When the (110) surface of Hf3O3N2 in Cmcm (ending in 2 N over O) is calculated with r2SCAN meta-GGA, the N surface-atom displacement along the outward normal, referenced to the slab center is -0.04 Å.
When Cl on O's site in BaCO3 in Pmmn (site 4e at 0.25 0.55 0.63) is calculated with HSE06 hybrid DFT (remark: further charges may be stable), the charge-state transition level (+1/0) referenced to the VBM is 3.64 eV, the donor ionization energy (+1/0) is 2.83 eV, the acceptor ionization energy (0/−1) is 3.84 eV and the charge-state transition level (0/−1) under the CBM is 2.63 eV.
When a (001) slab of CuLaOSe in P4/nmm (terminated by half a plane of Cu over Se, from the bulk band edges) is calculated with r2SCAN meta-GGA, the CBM depth below vacuum is 3.30 eV.
When 3R-MoSeS in R3m is calculated with r2SCAN+rVV10 with HSE06 band edges, the Fermi-level limit for hole doping measured upward from the top of the valence band is -1.34 eV and the E$_{C}$ − E$_{F}$ at the n-type dopability limit is -0.76 eV.
We ran r2SCAN meta-GGA on a (10-11) slab of ordered Sr$_{0.25}$Ca$_{0.75}$Mg$_{2}$ in R3m (terminated by Ca over 3 Mg, Ca, Mg and Ca and, on the other side, terminated by Mg over Sr) and found that its average surface energy of the two slab faces is 0.70 J/m^2 and its directionally averaged mean tensile surface stress f is 0.3 N/m.
When Co$_{4}$N in Pm-3m is calculated with r2SCAN meta-GGA, the magnetic moment per atom is 1.37 μB per atom.
When a dilute Mg solute in LaRh3Si2 in Imma is calculated with r2SCAN meta-GGA (remark: it replaces Si; with a chemical potential of -2.19 eV for the replaced atom), the ΔH$_{sol}$ (elemental solute reference) is -0.45 eV.
When a substitutionally disordered alloy of CuGa(Te$_{0.104}$S$_{0.896}$)$_{2}$ in I-42d is calculated with r2SCAN+rVV10, the E$_{form}$ is -0.65 eV atom⁻¹.